Q: What does r2SCAN+rVV10 give for Ba2SrWO6 (C2/m)?
A: The crystal density is 6.81 g/cm³, the signed distance to the hull of all other phases (positive above) is -34 meV per atom and the cohesive energy (E_coh) is 6.25 eV/atom.